Simulation summary

* uncovered (111) face of rhodium, surface Rh atom (bonded to 9 Rh, and to Cl of the adsorbate; level with the adsorbate-free surface's top heavy atom; one of 6 alike) beside the adsorbed product of the step MoO2Cl* → MoO2* + Cl* (earlier: MoO2Cl2 dissociates at its bond to Cl), coverage = 1.01/nm2: r2SCAN+rVV10 (remark: the product may have lower forms) length of the shortest rhodium–rhodium bond 2.62 angstrom, d_max(Rh–Rh) 2.74 angstrom, r(Rh_surf–Cl_ads) 2.44 angstrom